First-principles data

Ba2 Ir1 (space group P3̄m1) by r2SCAN+rVV10 → volume per atom 42 Å^3/atom
Nb4C5 (space group P4/mmm) by DFT (r2SCAN) → volume per atom 11 Å^3/atom
YI (yttrium monoiodide) (space group P4/nmm) by r2SCAN+rVV10 → volume per atom 34 Å^3/atom
Br1 K2 (space group P6₃/mmc) by r2SCAN+rVV10 → volume per atom 48 Å^3/atom